Simulation summary

r2SCAN predicts that a neutral Cu-on-Ru antisite defect (site 2 of 2) in Ru-Ir-Cu-Al compound Ru₂IrCuAl₄ in P4/mmm, #123 (32-atom supercell) has a mean outward displacement of first-shell atoms from the defect site of 0.060 angstrom and a maximum host-atom displacement of 0.061 angstrom. r2SCAN gives a neutral Ta vacancy in HfTaB4 in P6/mmm (54-atom cell) a mean outward displacement of first-shell atoms from the defect site of -0.050 angstrom and a maximum host-atom displacement of 0.057 angstrom. HSE06 predicts that a neutral Cd-on-Zn antisite (site 5 of 5) in Cd3Zn5Te8 in R3m (48-atom cell) has a mean outward displacement of first-shell atoms from the defect site of 0.131 angstrom and a maximum host-atom displacement of 0.140 angstrom. r2SCAN predicts that a neutral Fe vacancy in Ti3FeS6 in P-31c (40-atom cell) has a mean outward displacement of first-shell atoms from the defect site of 0.052 angstrom and a maximum host-atom displacement of 0.110 angstrom. r²SCAN+rVV10 predicts that a neutral vacant F site (site 4 of 4) in F₄Ge₂O in Cc, #9 (28-atom supercell) has a mean outward displacement of first-shell atoms from the defect site of -0.782 angstrom and a maximum host-atom displacement of 1.714 angstrom. r2SCAN gives a neutral La-on-Al antisite in La2AlSi2 in P4/mbm (30-atom cell) a mean outward displacement of first-shell atoms from the defect site of 0.112 angstrom and a maximum host-atom displacement of 0.151 angstrom. r2SCAN gives a neutral Rh-on-Si antisite defect in magnesium rhodium silicide MgRhSi₂ in Cmcm, #63 (32-atom supercell) a mean outward displacement of first-shell atoms from the defect site of -0.021 angstrom and a maximum host-atom displacement of 0.197 angstrom. r²SCAN+D3(BJ) predicts that a neutral Te-on-Cu antisite defect (11-fold site) in copper telluride Cu₂Te in C2/m, #12 (24-atom supercell) has a mean outward displacement of first-shell atoms from the defect site of 0.195 angstrom and a maximum host-atom displacement of 0.972 angstrom. PBEsol gives a neutral Co vacancy (6-fold site) in GdCo4B in P6/mmm (36-atom cell) a mean outward displacement of first-shell atoms from the defect site of 0.002 angstrom and a maximum host-atom displacement of 0.249 angstrom. PBEsol predicts that a neutral Au vacancy (site 4 of 5) in Au5Ag2In6Sb2 in P1 (30-atom cell) has a mean outward displacement of first-shell atoms from the defect site of -0.218 angstrom and a maximum host-atom displacement of 0.758 angstrom. r2SCAN gives a neutral Zn-on-Hg antisite in HgZn2S2Se in R3m (24-atom cell) a mean outward displacement of first-shell atoms from the defect site of -0.154 angstrom and a maximum host-atom displacement of 0.222 angstrom. r2SCAN gives a neutral Ba vacancy (7-fold site) in Ba2CdBi2 in Cmc21 (30-atom cell) a mean outward displacement of first-shell atoms from the defect site of -0.102 angstrom and a maximum host-atom displacement of 0.516 angstrom. r2SCAN predicts that a neutral vacant Nb site in La-Nb-Al compound LaNb₂Al₄ in I4/mmm, #139 (28-atom supercell) has a mean outward displacement of first-shell atoms from the defect site of 0.106 angstrom and a maximum host-atom displacement of 0.254 angstrom. PBEsol gives a neutral vacant Rh site in C15 PuRh₂ (24-atom supercell) a mean outward displacement of first-shell atoms from the defect site of -0.066 angstrom and a maximum host-atom displacement of 0.071 angstrom. r2SCAN predicts that a neutral Bi-on-Li antisite defect in lithium tin bismuth selenide LiSn₂BiSe₄ in P2/m, #10 (32-atom supercell) has a mean outward displacement of first-shell atoms from the defect site of 0.057 angstrom and a maximum host-atom displacement of 0.115 angstrom. r2SCAN predicts that a neutral vacant K site in rubidium potassium gold antimonide Rb₃KAu₂Sb₂ in Pm, #6 (32-atom supercell) has a mean outward displacement of first-shell atoms from the defect site of -0.027 angstrom and a maximum host-atom displacement of 0.780 angstrom. r2SCAN predicts that a neutral vacant Cu site (9-fold site) in Mg-La-Cu compound MgLaCu in P6̄2m, #189 (27-atom supercell) has a mean outward displacement of first-shell atoms from the defect site of 0.047 angstrom and a maximum host-atom displacement of 0.086 angstrom. r2SCAN predicts that a neutral vacant Ti site (site 3 of 3) in titanium ruthenium aluminum carbide Ti₆RuAlC₄ in P6̄m2, #187 (48-atom supercell) has a mean outward displacement of first-shell atoms from the defect site of 0.093 angstrom and a maximum host-atom displacement of 0.114 angstrom. r2SCAN gives a neutral Rb-on-K antisite defect in rubidium potassium niobium oxide Rb₂KNbO₄ in I4̄2m, #121 (32-atom supercell) a mean outward displacement of first-shell atoms from the defect site of 0.048 angstrom and a maximum host-atom displacement of 0.073 angstrom. r2SCAN gives a neutral vacant Sn site in Hf-Ni-Sn compound HfNi₆Sn in P4/mmm, #123 (32-atom supercell) a mean outward displacement of first-shell atoms from the defect site of -0.079 angstrom and a maximum host-atom displacement of 0.083 angstrom. r2SCAN gives a neutral vacant Ga site (site 1 of 4) in copper gallium telluride CuGa₅Te₈ in C2, #5 (42-atom supercell) a mean outward displacement of first-shell atoms from the defect site of -0.128 angstrom and a maximum host-atom displacement of 0.153 angstrom. r2SCAN predicts that a neutral Ge vacancy (site 1 of 3) in SnGe5Te6 in Pm (24-atom cell) has a mean outward displacement of first-shell atoms from the defect site of 0.055 angstrom and a maximum host-atom displacement of 0.212 angstrom. r2SCAN predicts that a neutral vacant Nb site (next to 7 Al, 5 Co and 4 Nb) in Nb-Co-Al compound NbCoAl in Amm2, #38 (36-atom supercell) has a mean outward displacement of first-shell atoms from the defect site of -0.014 angstrom and a maximum host-atom displacement of 0.221 angstrom. r2SCAN predicts that a neutral P-on-Nb antisite defect in niobium rhodium phosphide NbRhP in Pnma, #62 (24-atom supercell) has a mean outward displacement of first-shell atoms from the defect site of 0.016 angstrom and a maximum host-atom displacement of 0.332 angstrom.